DFT results

compound; symmetry; system; method; remark; result
GeSi5; Imm2, no. 44; -; LDA; -; lowest optical phonon at the zone centre (negative if imaginary) 118.8 cm⁻¹
Mo5W2; C2/m, no. 12; at 5 GPa; r²SCAN; -; volume 15.5 Å³ per atom
AlGaNSb; R3m, no. 160; -; PBE+D4; doubtful: the k-mesh, or the interpolation on it, may be too coarse; "density of states within about 0.2 eV of the Fermi level 0.223 states/eV per atom; mean Fermi velocity 9.899 10⁵ m/s"
CoSi2V; Pmmm, no. 47; -; GGA-PBE; -; volume 11.8 Å³ per atom
AuH4Y; Cmmm, no. 65; -; rev-vdW-DF2; -; "density 7.393 g/cm³; mean distance to the nearest neighbour 1.787 Å; lattice constant a 4.672 Å; lattice constant b 6.404 Å; lattice constant c 4.353 Å; mean distance from the Y site to its 2 nearest neighbours 2.175 Å"
HfO4Ti; P-4m2, no. 115; -; GGA-PBEsol; -; theoretical smallest direct gap 2.433 eV
fluorite-type CoSi2; Fm-3m, no. 225; -; PET-MAD-S 1.6 (machine-learned potential); without LO-TO splitting; top optical phonon 305 cm⁻¹
MoSi4TaTi2; Pmm2, no. 25; -; LDA; -; density of states within about 0.2 eV of the Fermi level 0.433 states/eV per atom
CoLi8O6; P6_3cm, no. 185; -; LDA; -; largest spin moment on one atom 2.815 μB
CuO4Sn3; P4mm, no. 99; -; r2SCAN+rVV10; -; density of states within about 0.2 eV of the Fermi level 0.201 states/eV per atom
Ga5AlN6; R3; -1.6% uniaxial strain along [0001]; GFN1-xTB (tight binding); -; "energy relative to the unstrained cell 1.851 meV/atom; uniaxial stress, positive in tension -2.901 GPa"
CuInO2; R3m; +1.5% uniaxial strain along [11-20]; GGA-PBE; -; "lattice constant a 3.444 Å; lattice constant c 16.31 Å; density 6.157 g/cm³; mean distance to the nearest neighbour 2.042 Å; shortest distance from In to its first shell of neighbours 2.122 Å; longest distance from In to its first shell of neighbours 2.141 Å"